{"formula": "trigonal Li4MnOCl4", "sg": "P3m1", "xc": "r²SCAN", "ρ [g/cm³]": 2.51, "E_hull (compound itself excluded from the hull) [meV/atom]": 38, "cohesive energy per atom [eV per atom]": 3.76}
{"formula": "monoclinic Cr3O8", "sg": "C2/m", "xc": "r2SCAN+rVV10", "magnetic moment per atom [μB/atom]": 0.00}
{"formula": "V9O10", "sg": "P-1", "xc": "r2SCAN+U", "calculated direct gap E_g^dir [eV]": 0.41}
{"formula": "orthorhombic LaRhSb", "sg": "Pnma", "xc": "r²SCAN", "magnetic moment per atom [μB/atom]": 0.00}
{"formula": "RhSi5C4", "sg": "P-4m2", "xc": "PBE", "magnetic moment per atom [μB/atom]": 0.00}
{"formula": "monoclinic Li2ZnMo2O5", "sg": "Cm", "xc": "r2SCAN+U", "ρ [g/cm³]": 5.52, "E_hull (compound itself excluded from the hull) [meV/atom]": 17}
{"formula": "orthorhombic NaBaPtP", "sg": "Pnma", "xc": "PBE", "ρ [g/cm³]": 6.64, "E_hull (compound itself excluded from the hull) [meV/atom]": 65, "cohesive energy per atom [eV per atom]": 3.77, "density of states at the Fermi energy [per eV per atom]": 0.10}
{"formula": "tetragonal Zr2O3S", "sg": "P4/nmm", "xc": "PBE", "bulk elastic modulus [GPa]": 195}
{"formula": "monoclinic Li3Mo4O8", "sg": "C2", "xc": "r2SCAN+U", "magnetic moment per atom [μB/atom]": 0.00}
{"formula": "Li4RhOsO6", "sg": "C2/m", "xc": "r²SCAN", "calculated energy gap [eV]": 0.52}
{"formula": "orthorhombic phosphorus(III) bromide", "sg": "Pnma", "xc": "r2SCAN+D4", "ρ [g/cm³]": 3.42, "E_hull (compound itself excluded from the hull) [meV/atom]": -55, "measured": "density 3.47 g/cm³ (from unit cell)"}
{"formula": "rhombohedral cesium hexafluorotantalate(V)", "sg": "R-3", "xc": "HSE06", "formation energy [eV per atom]": -3.42}